Simulation summary

rev-vdW-DF2//r2SCAN+rVV10 gives the removal of one surface atom as CCl2(g) on initially bare diamond(100), with symmetric dimers (2×1), after adsorbing 7.9 HCl per nm² (1.01 nm^2 surface supercell) (remark: not checked against measurements; an upper bound; r2SCAN+rVV10's magnetism here may be an artefact) an energy cost of removal at the easiest site found, with any ligands abstracted from the surface of 9.51 eV.

HSE06//r2SCAN+rVV10 predicts that the removal of one surface atom as Ge(g) on O/Si$_{0.5}$Ge$_{0.5}$(100)-p(2×2) (buckled dimers) at 6.5 O nm⁻², from the clean surface (1.23 nm^2 surface supercell) (remark: not checked against measurements; a rebuilt layer, which a real surface needn't reach; an upper bound; one random arrangement of the alloy) has an energy cost of removal at the easiest site found, with any ligands abstracted from the surface of 5.44 eV.

rev-vdW-DF2//r2SCAN+rVV10 gives the removal of one surface atom as PBr3(g) on InP(110) + 12.2 Br/nm² (adsorbed on the bare surface) (1.47 nm^2 surface supercell) (remark: not checked against measurements; a rebuilt layer, which a real surface needn't reach; an upper bound) an energy cost of removal at the easiest site found, with any ligands abstracted from the surface of 2.70 eV.

RPBE//r2SCAN+rVV10 predicts that the removal of one surface atom as SnF4(g) on initially bare rutile SnO2(110), after replacing 2.3 O per nm² by 2 F each (1.29 nm² cell) (remark: not checked against measurements; an upper bound; sensitive to the slab's thickness) has an energy cost of removal at the easiest site found, with any ligands abstracted from the surface of 3.69 eV.

RPBE//r2SCAN+rVV10 gives the removal of one surface atom as IrO(g) on initially bare Ir(111), after adsorbing 15.7 O per nm² (0.76 nm² cell) (remark: not checked against measurements; a rebuilt layer, which a real surface needn't reach; an upper bound) an energy cost of removal at the easiest site found, with any ligands abstracted from the surface of 4.86 eV.

rev-vdW-DF2//r2SCAN+rVV10 gives the removal of one surface atom as GeCl(g) on Ge(110) with one H on every top Ge atom after H→Cl exchange of 4.4 per nm² (1.36 nm^2 surface supercell) (remark: not checked against measurements; an upper bound) an energy cost of removal at the easiest site found, with any ligands abstracted from the surface of 3.67 eV.

RPBE//r2SCAN+rVV10 gives the removal of one surface atom as NO(g) on O adsorbed on clean cubic TaN(100), coverage 10.4 nm⁻² (0.77 nm^2 surface supercell) (remark: not checked against measurements; a lower structure may exist; a rebuilt layer, which a real surface needn't reach; an upper bound; r2SCAN+rVV10's magnetism here may be an artefact; the slab may be too thin; the starting surface has a lower form) an energy cost of removal at the easiest site found, with any ligands abstracted from the surface of 7.16 eV.

RPBE//r2SCAN+rVV10 gives the removal of one surface atom as Nb(g) on initially bare Nb(110), after adsorbing 3.3 S per nm² (0.92 nm² cell) (remark: not checked against measurements; an upper bound) an energy cost of removal at the easiest site found, with any ligands abstracted from the surface of 7.58 eV.

rev-vdW-DF2//r2SCAN+rVV10 predicts that the removal of one surface atom as SiI(g) on 3.7 I/nm² adsorbed on the initially bare 4H-SiC (11$\bar{2}$0) surface (1.07 nm^2 surface supercell) (remark: not checked against measurements; an upper bound) has an energy cost of removal at the easiest site found, with any ligands abstracted from the surface of 8.06 eV.

rev-vdW-DF2//r2SCAN+rVV10 gives the removal of one surface atom as Si(g) on clean p(2×2)-reconstructed Si(100) surface with asymmetric (buckled) dimers after uptake of 13.5 S atoms/nm² (1.18 nm^2 surface supercell) (remark: not checked against measurements; a rebuilt layer, which a real surface needn't reach; an upper bound) an energy cost of removal at the easiest site found, with any ligands abstracted from the surface of 7.14 eV.

RPBE//r2SCAN+rVV10 predicts that the removal of one surface atom as Ag(g) on initially bare Ag(111), after adsorbing 4.6 S per nm² (0.86 nm² cell) (remark: not checked against measurements; a rebuilt layer, which a real surface needn't reach; an upper bound) has an energy cost of removal at the easiest site found, with any ligands abstracted from the surface of 2.08 eV.

HSE06//r2SCAN+rVV10 gives the removal of one surface atom as TiF4(g) on anatase TiO$_2$(101) fluorinated to 5.2 terminal and 5.2 bridging F per nm², following replacement of 1.7 O per nm² with 2 F apiece (1.16 nm^2 surface supercell) (remark: not checked against measurements; a rebuilt layer, which a real surface needn't reach; an upper bound) an energy cost of removal at the easiest site found, with any ligands abstracted from the surface of 0.83 eV.

rev-vdW-DF2//r2SCAN+rVV10 predicts that the removal of one surface atom as GeCl4(g) on Cl-substituted rutile GeO$_2$(110) (initially bare, 1.9 O/nm² replaced, 2 Cl per O) (1.07 nm^2 surface supercell) (remark: not checked against measurements; an upper bound; sensitive to the slab's thickness) has an energy cost of removal at the easiest site found, with any ligands abstracted from the surface of 2.59 eV.

RPBE//r2SCAN+rVV10 predicts that the removal of one surface atom as Ru(g) on Ru(10$\bar{1}$0) slab, initially bare, with N surface coverage of 17.4 atoms per square nanometre (0.92 nm^2 surface supercell) (remark: not checked against measurements; a rebuilt layer, which a real surface needn't reach; an upper bound; r2SCAN+rVV10's magnetism here may be an artefact) has an energy cost of removal at the easiest site found, with any ligands abstracted from the surface of 6.81 eV.

r2SCAN+rVV10 predicts that the removal of one surface atom as H2O(g) on α-quartz SiO2(10-10) with 7.6 vicinal silanols per nm², after adsorbing 0.8 HCl per nm² (1.31 nm^2 surface supercell) (remark: not checked against measurements; an upper bound) has an energy cost of removal at the easiest site found, with any ligands abstracted from the surface of 0.92 eV.

RPBE//r2SCAN+rVV10 gives the removal of one surface atom as Rh(g) on Rh(111) slab, initially bare, with Cl surface coverage of 4.0 atoms per square nanometre (0.75 nm^2 surface supercell) (remark: not checked against measurements; an upper bound; r2SCAN+rVV10's magnetism here may be an artefact) an energy cost of removal at the easiest site found, with any ligands abstracted from the surface of 5.75 eV.

r2SCAN+rVV10 gives the removal of one surface atom as NH3(g) on GaN(10$\bar{1}$0) passivated by one OH on each outermost Ga and one H on each outermost N, with 1.0 HCl per nm² adsorbed (0.99 nm^2 surface supercell) (remark: not checked against measurements; a rebuilt layer, which a real surface needn't reach; an upper bound) an energy cost of removal at the easiest site found, with any ligands abstracted from the surface of 0.53 eV.

r2SCAN+rVV10 predicts that the removal of one surface atom as H2O(g) on fluorinated hexagonal La$_2$O$_3$(0001) with F in a reconstructed form, loaded with 6.7 HF molecules per nm² (1.20 nm^2 surface supercell) (remark: not checked against measurements; a rebuilt layer, which a real surface needn't reach; an upper bound) has an energy cost of removal at the easiest site found, with any ligands abstracted from the surface of 0.96 eV.

r2SCAN+rVV10 predicts that the removal of one surface atom as Au(g) on Au(100) slab, initially bare, with S surface coverage of 3.0 atoms per square nanometre (1.34 nm^2 surface supercell) (remark: not checked against measurements; an upper bound) has an energy cost of removal at the easiest site found, with any ligands abstracted from the surface of 4.01 eV.

r2SCAN+rVV10 predicts that the removal of one surface atom as AsCl3(g) on initially bare GaAs(110), after adsorbing 11.8 Cl per nm² (1.35 nm² cell) (remark: not checked against measurements; a rebuilt layer, which a real surface needn't reach; an upper bound) has an energy cost of removal at the easiest site found, with any ligands abstracted from the surface of 2.93 eV.

r2SCAN+rVV10 gives the removal of one surface atom as Co(g) on CoSi$_2$(111) with Si–Co–Si trilayer termination and 12.8 Cl atoms nm⁻² adsorbed on the initially clean surface (1.10 nm^2 surface supercell) (remark: not checked against measurements; a rebuilt layer, which a real surface needn't reach; an upper bound) an energy cost of removal at the easiest site found, with any ligands abstracted from the surface of 6.11 eV.

RPBE//r2SCAN+rVV10 gives the removal of one surface atom as H2O(g) on initially bare bixbyite Y2O3(111), after adsorbing 4.6 HBr per nm² (1.94 nm² cell) (remark: not checked against measurements; a rebuilt layer, which a real surface needn't reach; an upper bound) an energy cost of removal at the easiest site found, with any ligands abstracted from the surface of 0.93 eV.